Within PET-OMAD-S (machine-learned potential), As4 Hf1 Ti4 Zr3 in Amm2 is found to have a volume of 17.1 A^3/atom. A neutral O interstitial in Sn5STe4 in C2/m (30-atom cell) was studied in HSE06, where its calculated largest gap near EF equals 0.319 eV and its calculated energy separation between the highest filled and lowest empty states equals 0.000 eV. A neutral vacant silicon site (Va(Si)) in Ni2 Np1 Si2 in I4/mmm (40-atom simulation cell, with respect to the elemental phases) was studied in r²SCAN (remark: doubtful), where its formation energy E_f equals 1.98 eV. Within rVV10, an isolated sheet of Cd1 I6 Sn2 in C2/m (2 layers thick) is found to have an E_vac − E_VBM of 5.86 eV. a Ge1 Pb4 Se5(1 0 0) slab in I4 (9.5 Å slab) was studied in HSE06, where its CBM depth below vacuum equals 3.24 eV. An isolated sheet of Hf3 Te2 in I4/mmm (1 monolayer) was studied in HISS, where its calculated energy band gap equals 0.00 eV. Within HSE06, Pt3 Sc2 Ti3 Y1 in Amm2 (remark: doubtful: it includes the strain energy of another functional's geometry) is found to have a formation energy of -0.96 eV/atom. Within r²SCAN, a neutral Te vacancy (next to 2 Hf and 1 Ti) in a sheet of Hf2ZrTiTe8 (36-atom cell, from the pure elements) is found to have a formation energy E_f of 2.29 eV.